Computed values

crystal & space group & system & experiment & theory & remark & result \\
\hline
NaTlZnS2 & C2/m & on the lattice of NaTlCdS2 & - & DFT-HSE06 & - & theoretical smallest direct gap 2.139 eV \\
NiFeO$_3$ & R$\bar{3}$ & - & - & PBEsol+SOC & - & density of states within about 0.2 eV of the Fermi level 0.816 states/eV per atom; largest spin moment on one atom 2.461 μB; largest orbital moment on one atom, in size 0.089 μB \\
Al$_5$Ga$_2$P$_7$ & R3m & constrained to the Ga$_2$Al$_5$As$_7$ lattice & - & DFT-HSE06 & - & theoretical band gap 2.32 eV \\
ordered AgAlS$_{0.5}$Se$_{1.5}$ & C2 & - & - & DFT-PBEsol & - & transverse speed of sound in a polycrystal 1.896 km/s; elastic Debye temperature 222.7 K \\
Rb2AgRhH6 & P-3m1 & -1.5% biaxial strain in the (0001) plane & - & DFT (LDA) & - & energy relative to the unstrained cell 1.245 meV/atom; mean in-plane stress, positive in tension -0.846 GPa \\
Sc$_4$C$_3$ & I$\bar{4}$3d & - & - & SevenNet-l3i5 (machine-learned potential) & - & lowest optical phonon at the zone centre (negative if imaginary) 174.6 cm⁻¹ \\
ordered Zr$_{0.5}$Ti$_{0.5}$O$_2$ & C2 & - & - & MS-PBEl & - & volume 13.1 Å³ per atom \\
Rb2AgBr3Cl & Amm2 & - & - & DFT-PBEsol & - & lowest optical phonon at the zone centre (negative if imaginary) 52.13 cm⁻¹ \\
SnCdPSb & I2$_1$2$_1$2$_1$ & constrained to the CdSnAsSb lattice & - & DFT-r2SCAN & - & mean distance to the nearest neighbour 2.685 Å; mean distance from the P site to its 4 nearest neighbours 2.646 Å \\
NiTaSi & C2/m & - & - & DFT-PBEsol & - & theoretical band gap 0.00 eV \\
Ba$_2$As & Fm$\bar{3}$m & - & - & DFT-HSE06 & - & formation energy -1.03 eV per atom \\
anatase-type SnO$_2$ & - & - & SnO2 (phase not stated): band gap = 3.5 eV (before swift heavy ion irradiation) & evGW@r2SCAN & - & theoretical band gap 4.39 eV \\
YSc$_3$O$_6$ & R$\bar{3}$ & - & - & AM05 & - & volume 12.6 Å³ per atom \\
ordered TiSi$_{0.5}$Ge$_{1.5}$ & C2 & - & - & DFT-r2SCAN & - & electron-phonon coupling constant λ 0.310; electrons' mean free path at 300 K 11.00 nm \\
double perovskite TaAlSr$_2$O$_6$ & Fm$\bar{3}$m & uniaxial strain ∥ [001]: +1.2% & - & BEEF-vdW & - & theoretical smallest direct gap 3.615 eV \\
Nb$_2$SrCaBa$_2$O$_9$ & P$\bar{3}$m1 & - & - & DFT-r2SCAN & - & mean electron effective mass 0.92 electron masses \\
Cu$_4$CaAs$_2$ & R$\bar{3}$m & shear strain of +4.5% between the [0001] and [1$\bar{1}$00] directions & - & DFT-PBEsol & without LO-TO splitting & highest zone-center phonon frequency 234 cm⁻¹ \\
PbIrZrLi & F$\bar{4}$3m & - & - & PET-OMat-S (machine-learned potential) & - & lowest optical phonon at the zone centre (negative if imaginary) 127.5 cm⁻¹; mean lattice thermal conductivity at 300 K 4.961 W/(m K); mean lattice thermal conductivity at 300 K with a single isotope of each element 5.012 W/(m K) \\
ordered Hg$_{0.4}$Zn$_{0.6}$S$_{0.6}$Se$_{0.4}$ & R3m & - & - & PET-MAD-S 1.6 (machine-learned potential) & without LO-TO splitting & highest zone-center phonon frequency 309 cm⁻¹ \\
Pt$_4$Mo & I4/m & +1% isotropic strain within the (001) plane & - & PET-OMat-S (machine-learned potential) & - & volume 15.6 Å³ per atom \\
ordered CdSe$_{0.6}$Te$_{0.4}$ & Imm2 & +1.6% isotropic strain within the (010) plane & - & DFT-PBEsol & - & lowest optical phonon at the zone centre (negative if imaginary) 29.91 cm⁻¹ \\
MgHg5S2Te4 & P3m1 & - & - & MACE-MPA-0 (machine-learned potential) & - & lowest optical phonon at the zone centre (negative if imaginary) 15.01 cm⁻¹ \\
Li2ThSnSe4 & P2/m & -3% biaxial strain in the (001) plane & - & DFT-PBEsol & doubtful & static dielectric constant 31.0 \\
Al$_2$Ti$_5$ & C2/m & P = 12 GPa & - & DFT-HSE06 & without LO-TO splitting & highest zone-center phonon frequency 370 cm⁻¹ \\
full-Heusler TaFe2Al & Fm-3m & - & - & rSCAN & doubtful: it includes the strain energy of another functional's geometry & formation energy -0.28 eV per atom \\
Al$_5$Mo & P$\bar{6}$2m & - & - & DFT-HSE06 & - & theoretical band gap 0.00 eV \\
Al$_2$CuTi & P4/mmm & - & - & DFT-HSE06 & without LO-TO splitting & highest zone-center phonon frequency 378 cm⁻¹ \\
Sn2Si3 & R3m & - & - & rev-vdW-DF2 & - & density of states within about 0.4 eV of the Fermi level 0.063 states/eV per atom \\
PtRh$_2$W$_3$ & P4/mmm & - & - & DFT-r2SCAN & - & volume 14.8 Å³ per atom \\
Sr2PBr & I41/amd & - & - & optB88-vdW & - & volume 31.5 Å³ per atom \\
Ga$_2$CdZr & P4/mmm & - & - & vdW-DF2 & - & formation energy -0.21 eV per atom \\
orthorhombic WB & - & - & band gap = 0 eV (β, orthorhombic Bf CrB-type, metallic, no gap) & DFT-HSE06 & - & theoretical band gap 0.00 eV \\